Q: What does r2SCAN on r2SCAN+rVV10 geometries give for the reaction Si-O + CH3OH → Si-OCH3 + H-O of one molecule with one Si-O bond in glassy Si2N2O (one representative site, d(Si–O) = 1.61 Å, ∠Si–O–Si = 114°, attacked Si bound to 3 O + 1 N, leaving O to 2 Si) (remark: the same calculation in r2SCAN+rVV10 missed its lab check on reaction energies; a learned potential made the glass; the attacked bond doesn't fully break)?
A: The overall reaction energy from the free gas molecule and guest-free glass to the product (negative if downhill) is 2.64 eV.

Task: estimate the HSE06 hybrid DFT result for B on Al's site next to a vacancy of N in wurtzite AlN (P63mc) (net spin 0 μB at charge +3 and 1 μB at charge +2) (remark: such barriers missed their lab check, and real ones can be far lower).
Answer: non-radiative electron-capture barrier by Marcus theory, starting from charge state +3 1.63 eV, classical hole-capture energy barrier from the crossing of the configuration-coordinate curves, initial charge +2 0.00 eV and Marcus hole-capture barrier, q = +2 0.00 eV

Task: estimate the LAK + Landauer transport result for Ti-decorated Σ11 (332)[1-10] STGB of FCC Cu (taking the place of copper atoms, 0.83 solute atoms per square nanometre) (remark: the same calculation in r2SCAN missed its lab check on pure metals' clean boundaries; may not be converged).
Answer: ΔRA relative to the clean boundary 0.101 fΩ m², resistance-area product 0.287 fΩ m², average electron reflection coefficient 24.3 % and Landauer conductance divided by cross-sectional area 0.8475 ×10¹⁵ S/m²

Task: estimate the r2SCAN meta-GGA result for an In atom (bonded to 5 O; 3.44 Å from the defect) at interstitial H (charge -1; as H on metal; nearest metals Zn at 1.7 Å, In at 2.0 Å, Zn at 2.5 Å, Zn at 3.2 Å and In at 3.3 Å) in amorphous In-Zn oxide (In:Zn = 5:1) (remark: such values missed their lab check, which had only other elements; a learned potential made the glass; usually not the lowest form at this charge).
Answer: ¹¹⁵In C_Q 193 MHz and asymmetry parameter of the nuclear quadrupole interaction 0.62

Task: estimate the B3LYP-D4/C-PCM with 12 explicit outer waters result for [Pd(C2H3O2)2(H2O)2]⁰(aq) (square planar, singlet, ligand bound by 2 carboxyl O; ligand, in any protonation state: acetate).
Answer: average Pd–O bond distance for coordinated carboxy groups 2.030 Å, mean Pd–O(H2O) bond length 2.038 Å, number of H-bonds donated by the solute to the outer waters 2 and number of H-bonds accepted by the solute from the outer waters 5

Q: What does HISS give for an In vacancy near the interface of Al2O3 on cation-terminated In0.5Ga0.5As(001) (9.3 Å into the In0.5Ga0.5As from interface 2, the lower cation-terminated (001) face of In0.5Ga0.5As against Al2O3, at a site bonded to 4 As, Fermi level at the VBM of In0.5Ga0.5As, against tetragonal In) (remark: one site in one model; the defect moves or rebonds away from this site; a hybrid's energy for a metal is a doubtful reference; not checked against measurements)?
A: The formation energy of the +3 charge state is 2.85 eV, the formation energy of the +2 charge state is 3.39 eV and the formation energy of the +1 charge state is 3.45 eV.

Task: estimate the HSE06 on r2SCAN geometries result for an H atom (neighbours Ga at 1.68 Å (which has 4 O), Ga at 1.93 Å (3 O); nearest O at 2.58 and 2.60 Å) at an O vacancy holding one H (charge 0; as H on metal; the missing O was bonded to 3 Ga; nearest metals Ga at 1.7 Å, Ga at 1.9 Å, Ga at 2.2 Å, Ga at 3.0 Å and Zn at 3.4 Å) in amorphous InGaZnO4 generated with a cooling rate of 3 K/ps (remark: a learned potential made the glass; this form is never the stable one in HSE06).
Answer: s contribution to the local spin moment in the PAW sphere 0.040 electrons

Q: What does HSE06-D3(BJ)//r2SCAN+rVV10 give for the reaction I* + H* → HI(g) (recombinative desorption) at neighbouring atoms of two dimers in one row (Ge-I and Ge-H) on otherwise clean Ge(001)-2×1 (2.56 nm² cell) (remark: r2SCAN+rVV10 missed its lab check on barriers; no saddle was found)?
A: The forward reaction barrier, Ea,fwd is 2.15 eV.

Task: estimate the LAK on r2SCAN geometries result for a Zn atom (bonded to 4 O; 3.75 Å from the defect) at an O vacancy holding one H (charge +1; as H on metal; the missing O was bonded to 1 Ga and 2 Zn; nearest metals Ga at 1.8 Å, Zn at 1.9 Å, Zn at 2.4 Å, Zn at 3.3 Å and Zn at 3.6 Å) in amorphous oxide of Ga and Zn in the atomic ratio 1:5 (remark: such values missed their lab check; a learned potential made the glass).
Answer: ⁶⁷Zn quadrupolar coupling constant C_Q 27.1 MHz

Q: What does r2SCAN meta-GGA give for the P-4m2 phase of InAlP2 in which cadmium substitutes for 12.5% of the indium atoms (1.4×10²¹ dopants per cm³) (chemically ordered alloy, periodic neutral impurities, r2SCAN lattice of the undoped host) (remark: not checked against measurements)?
A: The spin-orbit-induced change in the band-filling energy Ev − EF of the undoped host at equivalent rigid-band hole doping is 0.026 eV.

Q: What does HISS give for the indium-tin pair (In_Si–Sn_Si) in diamond cubic elemental silicon (Fd-3m, no. 227) (spin state with total moment 1 μB for defect charge 0 and 0 μB for defect charge -1) (remark: the pair isn't bound at some charges; this method missed its lab check)?
A: The (0/−) charge transition level above the VBM is 0.49 eV and the (0/−) charge transition level below the CBM is 0.93 eV.

Task: estimate the r2SCAN+rVV10 result for vacancy-compensated Sr-doped ZrO2 (monoclinic, P21/c) with 6.25% Sr on cation sites and 3.12% vacancies on O sites (epitaxial constraint: polar phase (001), biaxial strain 0%, orientation of lowest energy for this phase, 1 SQS, Zr30Sr2O62) (remark: not checked against measurements).
Answer: ΔE relative to the polar Pca2_1 film 9.2 meV per formula unit

Task: estimate the r2SCAN on HSE06 geometries result for a substitutional tellurium impurity at the oxygen site (Te_O) in monoclinic zirconium(IV) oxide (charge +1, spin 1/2, on the O site with 3 Zr at a mean 2.09 Å, about C1 symmetry, nucleus: O with 3 Zr at 2.07 to 2.22 Å, 3.03 Å from the atom with the most spin) (remark: this charge is never the stable one).
Answer: electric quadrupole interaction constant eQV_zz/h of O-17 1.19 MHz and local spin population from Voronoi analysis 0.021 electrons

Q: What does r2SCAN-D4//ωB97X-D3(BJ) give for the abstraction reaction Zn(C2H5)2 + O → Zn(CH3CH)(C2H5) + OH in the gas phase?
A: The ΔH_rxn at 298 K is -58.5 kJ mol⁻¹.

Q: What does B3LYP-D4/C-PCM give for the second transition structure for hydrolytic Si-N bond cleavage by aqueous H3O⁺ in the Si(NHSiH3)(OH)2-NHSiH3 cluster model of silicon nitride (3 further explicit waters, etchant at 1 mol/L, associative path; at this point: H transfer)?
A: The Si-N bond distance (bond to the leaving group) is 1.991 Å.

Q: What does ωB97M-V//ωB97X-D3(BJ) give for the gas-phase dissociative electron attachment e⁻ + SeMePh → SeMe + Ph⁻ (remark: not checked against measurements)?
A: The 0 K thermochemical threshold energy is 1.99 eV.

Q: What does rev-vdW-DF2 give for CHCCHCCO_ads on rhodium (100) (remark: this method missed its lab check on binding energies)?
A: The adsorption free energy in the harmonic approximation at 200 °C and 10 Pa is -4.33 eV, the adsorption free energy in the harmonic approximation at 300 °C and 10 Pa is -4.00 eV and the adsorption free energy in the harmonic approximation at 400 °C and 10 Pa is -3.68 eV.

Task: estimate the r2SCAN meta-GGA result for wurtzite-type GaN with indium substituted on 8.33% of the cation sites ((0001) film with εxx = εyy = +3% in the film plane, one Ga44In4N48 SQS supercell, all dipoles reversed together via the layered hexagonal structure) (remark: not checked against measurements).
Answer: polarization switching barrier 427.9 meV per formula unit, E_reversed − E_initial (dopants fixed in place) 0.0 meV per formula unit and spontaneous polarisation along c, taken as half the switched charge 120.2 μC cm⁻²

Q: What does r2SCAN+rVV10 give for one Ar atom in glassy GeSe (at one cell's bottleneck, in a ring of 11 Ge and 5 Se atoms, centred 1.83 Å from the nearest atom of the undisturbed glass, closest contact Ar to Se 3.00 Å) (remark: a learned potential made the glass; the top is approximate, as no saddle converged)?
A: The jump distance is 4.3 Å, the Δr_max of the glass atoms (initial to final state of the jump) is 1.0 Å, the diffusion barrier of that individual hop from its less stable site, with coarser settings is 0.52 eV and the activation energy for that single hop out of the deeper well (coarser computational settings) is 1.30 eV.

Task: estimate the PW6B95-D3(BJ)//ωB97X-D3(BJ) result for the reactant complex of the gas-phase protolysis MoHCp2(OH) + H2O → MoCp2(OH)2 + H2 (spin multiplicity 1) (remark: not checked against measurements).
Answer: enthalpy at 298 K with respect to the infinitely separated reactants -42.8 kJ mol⁻¹

Task: estimate the HSE06 hybrid DFT result for the beryllium-phosphorus pair (Be_Ga–P_N) in wurtzite gallium mononitride (P63mc, no. 186) (charge 0, spin 1/2, about Cs symmetry, nucleus: N with 1 Be at 1.74 Å and 3 Ga at 1.94 to 1.97 Å, 3.02 Å from the atom with the most spin) (remark: the sign means little, as η is near 1).
Answer: ¹⁴N NQCC -0.81 MHz and nuclear quadrupole coupling asymmetry η 0.98

Task: estimate the r2SCAN on HSE06 geometries result for the fluorine-hafnium pair (F_O–Hf_Si) in alpha-quartz silicon(IV) oxide (P3221, no. 154) (charge 0, spin 1/2, about C1 symmetry, nucleus: O with 2 Si at 1.61 to 1.62 Å, 1.61 Å from the atom with the most spin) (remark: this charge is never the stable one; in a test radical the isotropic part was over 25% off the all-electron value).
Answer: isotropic ¹⁷O hyperfine constant A_iso -29.2 MHz and ¹⁷O dipolar hyperfine coupling T (A∥ = a_iso + 2T) -5.17 MHz

Task: estimate the r2SCAN ΔSCF on r2SCAN+rVV10 geometries result for an O atom (bonded to C; 3.7 Å above the adsorbate-free surface's top heavy atom; one of 3 alike) of intact adsorbed Mo(CO)6 on hydroxylated wurtzite ZnO(0001) (5.6 bridging OH/nm²) (adsorbate coverage of 0.92 per nm²) (remark: its lab check passed, but had no case like this; the slab has an unscreened polarization field; the slab's own field lowers the top's lines by roughly 0.2 eV against the substrate's; a bond of the surface opens).
Answer: O 1s BE (vs. E_vac of the adsorbate-free surface, one-point calibration to experiment) 536.29 eV, oxygen 1s core-electron binding energy shift (ΔCEBE) from the same level in the substrate 3.01 eV and initial-state term of ΔEB(O 1s) relative to the substrate line 2.29 eV

Task: estimate the r2SCAN meta-GGA result for the bcc Mo Σ19 (116)[1-10] symmetric tilt grain boundary containing Zr (one solute per 0.61 nm² of GB, occupying the Mo site that is most compressed) (remark: this method missed its lab check).
Answer: energy change on moving the solute from a substitutional site in bulk Mo to the segregation site 0.74 eV